Simulation summary

Q: What does DFT (r2SCAN) give for amorphous 90ZrO2-5GeO2-5TeO2 (mol%) (remark: a learned potential made the glass)?
A: The total dielectric constant (electronic + ionic) is 21.9.

Q: What does DFT (r2SCAN) give for amorphous 65.5ZnO-21.2In2O3-13.3ZrO2 (mol%) (remark: a learned potential made the glass)?
A: The total dielectric constant (electronic + ionic) is 16.9.

Q: What does DFT (r2SCAN) give for amorphous 36.5Y2O3-22.2Al2O3-41.3ZrO2 (mol%) (remark: a learned potential made the glass)?
A: The total dielectric constant (electronic + ionic) is 16.7.

Task: estimate the DFT (r2SCAN) result for amorphous Ta39Hf34La27 oxide (remark: a learned potential made the glass).
Answer: total dielectric constant (electronic + ionic) 20.2

Task: estimate the DFT (r2SCAN) result for amorphous 44.3HfO2-19.8Al2O3-35.9SiO2 (mol%) (remark: a learned potential made the glass).
Answer: total dielectric constant (electronic + ionic) 9.82

Task: estimate the DFT (r2SCAN) result for amorphous Al50Ba24Hf18La8 oxynitride with 22% N (remark: a learned potential made the glass).
Answer: total dielectric constant (electronic + ionic) 13.3

Task: estimate the DFT (r2SCAN) result for amorphous Ge40Te34Se26 (remark: a learned potential made the glass).
Answer: total dielectric constant (electronic + ionic) 20.7

Q: What does DFT (r2SCAN) give for amorphous Si0.4Al0.31Hf0.29O1.581N0.176 (remark: a learned potential made the glass)?
A: The total dielectric constant (electronic + ionic) is 9.53.

Task: estimate the DFT (r2SCAN) result for amorphous Ge17Se72Te11 (remark: a learned potential made the glass).
Answer: total dielectric constant (electronic + ionic) 10.2

Task: estimate the DFT (r2SCAN) result for amorphous 37Al2O3-31.5MgO-31.5SiO2 (mol%) (remark: a learned potential made the glass).
Answer: total dielectric constant (electronic + ionic) 7.54

Q: What does DFT (r2SCAN) give for amorphous In38Ga34Zn28 oxide (remark: a learned potential made the glass)?
A: The total dielectric constant (electronic + ionic) is 13.9.

Q: What does DFT (r2SCAN) give for amorphous 50.9Ta2O5-34.3Nb2O5-14.8BaO (mol%) (remark: a learned potential made the glass)?
A: The total dielectric constant (electronic + ionic) is 20.9.

Task: estimate the DFT (r2SCAN) result for amorphous 69.7ZnO-12.4Ga2O3-18HfO2 (mol%) (remark: a learned potential made the glass).
Answer: total dielectric constant (electronic + ionic) 13.7

Q: What does DFT (r2SCAN) give for amorphous Hf75Al25 oxynitride with 30% N (remark: a learned potential made the glass)?
A: The total dielectric constant (electronic + ionic) is 19.1.

Q: What does DFT (r2SCAN) give for amorphous In42Sn40W18 oxide (remark: a learned potential made the glass)?
A: The total dielectric constant (electronic + ionic) is 14.9.

Q: What does DFT (r2SCAN) give for amorphous 38La2O3-43.8SiO2-8Al2O3-10.2TiO2 (mol%) (remark: a learned potential made the glass)?
A: The total dielectric constant (electronic + ionic) is 15.8.

Task: estimate the DFT (r2SCAN) result for amorphous Si0.71Al0.29O0.724N0.754 (remark: a learned potential made the glass).
Answer: total dielectric constant (electronic + ionic) 7.06

Q: What does DFT (r2SCAN) give for amorphous 45.9Y2O3-49.6ZrO2-4.5Ta2O5 (mol%) (remark: a learned potential made the glass)?
A: The total dielectric constant (electronic + ionic) is 20.5.

Q: What does DFT (r2SCAN) give for amorphous Sn53Al36Zn11 oxide (remark: a learned potential made the glass)?
A: The total dielectric constant (electronic + ionic) is 12.3.

Q: What does DFT (r2SCAN) give for amorphous 62Al2O3-25P2O5-13Na2O (mol%) (remark: a learned potential made the glass)?
A: The total dielectric constant (electronic + ionic) is 6.66.

Q: What does DFT (r2SCAN) give for amorphous Hf71Zr11Lu10Al8 oxide (remark: a learned potential made the glass)?
A: The total dielectric constant (electronic + ionic) is 17.5.

Task: estimate the DFT (r2SCAN) result for amorphous 67.3Nb2O5-23GeO2-9.7Ga2O3 (mol%) (remark: a learned potential made the glass).
Answer: total dielectric constant (electronic + ionic) 16.9

Task: estimate the DFT (r2SCAN) result for amorphous 54.1MgO-37.8HfO2-8.1Al2O3 (mol%) (remark: a learned potential made the glass).
Answer: total dielectric constant (electronic + ionic) 14.8

Task: estimate the DFT (r2SCAN) result for amorphous 75SiO2-25MgO (mol%) (remark: a learned potential made the glass).
Answer: total dielectric constant (electronic + ionic) 5.34